Computed values

crystal	space group	system	theory	remark	result
osmium (Os)	P6_3/mmc	free-standing (11-20) nanofilm (thickness 1.78 nm), 13 ML, T = 300 K, I ∥ [0001]	RPBE on rescaled r2SCAN geometries	not checked against measurements; the relaxation wasn't fully converged; functionals differ widely on its moments	ballistic conductance per width (Fermi level shifted by -0.2 eV) 21.7 G₀/nm; ballistic conductance per width (Fermi level shifted by -0.1 eV) 22.1 G₀/nm; ballistic conductance per width (Fermi level shifted by +0.1 eV) 23.3 G₀/nm; ballistic conductance per width (Fermi level shifted by +0.2 eV) 21.2 G₀/nm
Al1 Ir1	Pm-3m	free-standing (110) nanofilm (thickness 0.64 nm), 3 atomic layers thick, top surface covered by an ordered oxygen overlayer at 7.9 atoms nm⁻², T = 300 K, current ∥ [001]	PBEsol on rescaled r2SCAN geometries	not checked against measurements	ballistic conductance per width 7.31 G₀/nm; ballistic conductance per cross-sectional area 0.893 ×10¹⁵ S/m²; ratio to the bulk's ballistic conductance per area 2.61; ratio to the bulk's conductivity (at the same constant relaxation time) 2.15; ratio to the clean film's ballistic conductance (along the same crystal direction) 0.826
copper (Cu)	Fm-3m	free-standing (100) nanofilm (thickness 0.72 nm), 4 atomic layers thick, top surface covered by an ordered chlorine overlayer at 7.8 atoms nm⁻², T = 300 K, current ∥ [001]	PBEsol on rescaled r2SCAN geometries	not checked against measurements	ballistic conductance per width 7.00 G₀/nm; ballistic conductance per cross-sectional area 0.761 ×10¹⁵ S/m²; ratio to the bulk's ballistic conductance per area 0.681; ratio to the bulk's conductivity (at the same constant relaxation time) 0.459; ratio to the clean film's ballistic conductance (along the same crystal direction) 0.674
rhodium metal (Rh)	Fm-3m	free-standing (111) nanofilm (thickness 2.2 nm), 10 ML, T = 300 K, I ∥ [1-21]	r2SCAN meta-GGA	not checked against measurements; magnetic here, unlike the bulk, perhaps spuriously; functionals differ widely on its moments	ballistic conductance per width (Fermi level shifted by -0.2 eV) 52.5 G₀/nm; ballistic conductance per width (Fermi level shifted by -0.1 eV) 52.0 G₀/nm; ballistic conductance per width (Fermi level shifted by +0.1 eV) 49.5 G₀/nm; ballistic conductance per width (Fermi level shifted by +0.2 eV) 49.1 G₀/nm